Simulation summary

r2SCAN with spin–orbit coupling run on monoclinic Li₃TeI in No. 11 finished: VB spin splitting = 0.00 meV, α (VB spin splitting) = 0.00 eV Å, conduction band spin-splitting energy = 0.00 meV, spin-splitting coefficient αCB = 0.00 eV Å